Simulation summary

BaN4 (P-1) was studied in DFT (r2SCAN), where its interband ε2 (3 eV) equals 0.67 and its interband ε2 (5 eV) equals 1.1.